crystal, symmetry, case, method, result
C15 ZrCo2, Fd-3m, no spin, rSCAN, density of states within about 0.2 eV of the Fermi level 1.252 states/eV per atom
La2NiLiSb4, P-4m2, -, GGA-PBE, density of states within about 0.2 eV of the Fermi level 0.418 states/eV per atom
Rb2SbBr6, "Fm-3m, cubic", -, GGA-PBEsol, density of states within about 0.2 eV of the Fermi level 0.319 states/eV per atom
CuO, "P42/mmc, tetragonal", biaxially strained by +1.2% in the (001) plane, WC, "density of states within about 0.2 eV of the Fermi level 0.529 states/eV per atom; mean Fermi velocity 3.136 10⁵ m/s; energy relative to the unstrained cell 1.685 meV/atom; mean in-plane stress, positive in tension 2.204 GPa"